Calculated properties

At the rev-vdW-DF2 level, the decomposition SiHN(CH3)2* → SiN(CH3)2* + H* over MnP-structured RhSi (011), Si termination, axes b < a < c shows a Si-H distance in the transition state (breaking bond) of 2.04 Å, a magnitude of the transition state's imaginary frequency (rigid slab) of 98 cm-1, a net Bader charge on the adsorbate in the transition state of 0.21 e and a zero-point correction to the forward barrier of -0.07 eV.

At the PBEsol level, polar orthorhombic (Pca21) ZrO2 with Ba on 3.12% of the cation sites and compensating vacancies on 1.56% of the O sites ((001) film at +2% biaxial strain, one quasi-random Zr31BaO63 cell, uniform polarization reversal with oxygen crossing the cation planes, through Pbcm) (remark: not checked against measurements) shows a switching barrier of 137.4 meV per formula unit, an energy of the reversed state relative to the start, with the dopants left in place of -0.1 meV per formula unit and a spontaneous polarization (half the charge switched along c) of 67.1 μC/cm².